Computed values

Crystal & Symmetry & System & Method & Change in volume [%] \\
\hline
ZrCl$_4$ & I-42m & at 4 gigapascals & HSE06+D3 & -26.85 \\
GaAl2BN4 & I-4 & at 8 GPa & DFT-r2SCAN & -3.091 \\
GaAlN2 & R-3m & at 3 GPa & DFT-r2SCAN & -1.123 \\
Be2CuAlTe4 & I-42m & at 4.5 GPa & DFT-r2SCAN & -6.508 \\
defect chalcopyrite CdIn$_2$Te$_4$ & I-4 & at 4 gigapascals & DFT-r2SCAN & -10.92 \\
CoCu$_2$In$_2$ & P3m1 & at 4 gigapascals & DFT-PBEsol & -3.218 \\
α-MgH$_2$ & - & at 3 gigapascals & DFT-r2SCAN & -5.045 \\
Si$_2$CGe & P-4m2 & at 7.5 gigapascals & DFT-r2SCAN & -5.295 \\